DFT results

* Cu(SeO2)2(AsF6)2 in C2: HSE06 calculated electronic band gap 3.89 eV
* K2EuWO4(PO4) in Ibca, No. 73: r2SCAN calculated electronic band gap 0.70 eV
* K2TlNpBr6 in P21/c, No. 14: HSE06 calculated electronic band gap 3.63 eV
* YBi(BO3)2 in R-3: HSE06 calculated electronic band gap 5.16 eV
* MnV2Se4 in C2/m, No. 12: HSE06 calculated electronic band gap 1.17 eV
* Ca2MgF6 in P42/mnm, No. 136: r2SCAN calculated electronic band gap 7.64 eV
* Cs2BaU2Se7 in I4/mmm, No. 139: HSE06 calculated electronic band gap 1.41 eV
* YMg2Rh3 in P-3m1, No. 164: r2SCAN calculated electronic band gap 0.00 eV